Calculated properties

Within r2SCAN with spin-orbit coupling, by independent particles and with the shift to HSE06's gap, where absorption reaches 1 per μm, cubic double perovskite Ba2YBiO6 (gap: HSE06, wavelength: 589, thickness: 500) (remark: 0.49 eV above the gap) is found to have a photon energy at which absorption reaches 1 per μm with spin-orbit coupling of 4.46 eV.